DFT results

r²SCAN+rVV10 gives wurtzite AlN co-doped with Mg (16.7% of cation sites) and Ti (16.7% of cation sites) ((0001) film, +2% epitaxial strain, one Al₃₂Mg₈Ti₈N₄₈ SQS supercell) (remark: not checked against measurements) a unit-cell dimension a of 3.249 Å and a c-axis lattice constant of 4.901 Å.

ωB97M-V//ωB97X-D3(BJ) predicts that the gas-phase ion-pair formation e⁻ + ScH(vinyl)2 → ScH(vinyl)⁺ + C2H3⁻ + e⁻ (remark: not checked against measurements) has a minimum energy thermochemically required for the reaction at 0 K of 8.92 eV.

transition-state theory on optB88-vdW//r²SCAN+rVV10 (no better than guessing on published processes) gives the initial uptake of tetrakis(dimethylamido)hafnium after the inhibitor trimethoxy(propyl)silane (100 Pa; a full layer wherever it stays) on pristine W(110) compared to a-HfO₂ with a surface OH density of 6.7 per nm² (precursor partial pressure 10 Pa) (remark: r2SCAN+rVV10 missed its lab check on sticking probabilities; first steps on ideal surfaces, not a film's selectivity; one patch of a glass that a learned potential made; the limits are for a further step that takes 1 s or no time; this approach missed its lab check on selectivity) a lower limit of log10 of the uptake-rate ratio W(110)/HfO₂ at 150 °C of -1.4 and an upper bound of log_10(r_W(110)/r_HfO₂), r = uptake rate, at 150 °C of 8.9.

HSE06 predicts that wurtzite AlN co-doped with Mg (12.5% of cation sites) and Sn (12.5% of cation sites) (zero stress, one Al₃₆Mg₆Sn₆N₄₈ special quasirandom structure (SQS)) (remark: the same calculation in r2SCAN+rVV10 missed its lab check) has a kt2 (electromechanical coupling) of 8.5 %.

ωB97M-V//ωB97X-D3(BJ) predicts that Br atom loss from gas-phase CFBr⁻ to give CF⁻ (remark: not checked against measurements) has a ΔE_diss(0 K) of 3.46 eV.

r²SCAN gives an O atom (bonded to 2 Ga and 1 Zn; 2.88 Å from the defect) at interstitial H (charge -1; as H on metal; nearest metals Ga at 1.6 Å, Zn at 2.4 Å, Zn at 2.4 Å, Zn at 2.8 Å and In at 3.0 Å) in low-density amorphous InGaZnO₄ (5.24 g/cm³) (remark: such values missed their lab check; a learned potential made the glass; usually not the lowest form at this charge) a NQCC C_Q for ¹⁷O of 4.02 MHz and an asymmetry parameter η of the electric field gradient tensor of 0.89.

HSE06 predicts that the (Ga_In + V_In) complex in bixbyite indium oxide (Ia3̄, cubic) (at the global minimum of its migration energy profile) (remark: a rival form or path lies close; not checked against measurements) has a lowest principal value of the elastic dipole tensor for q = -3, EF = E_VBM (positive = expansive) of -3.9 eV, an elastic dipole P_mid (intermediate eigenvalue, positive for outward expansion of the crystal), charge -3, EF = VBM of 0.6 eV and a largest principal elastic dipole component, q = -3, Fermi level referenced to and set at the VBM (positive sign for lattice dilation) of 1.1 eV.

r²SCAN+rVV10 gives a free-standing (110) film of 7 cation layers cut from zinc blende (F-43m) GaN (bare slab, Miller indices for a 4.5 × 4.5 × 4.5 Å cell) (remark: not checked against measurements) an average bond distance in metal layer 1 counting inward from the surface (mean of top and bottom) of 1.868 Å, an average bond distance in metal layer 2 counting inward from the surface (mean of top and bottom) of 1.949 Å, an average bond distance in metal layer 3 counting inward from the surface (mean of top and bottom) of 1.954 Å and an average bond distance in metal layer 4 counting inward from the surface (mean of top and bottom) of 1.948 Å.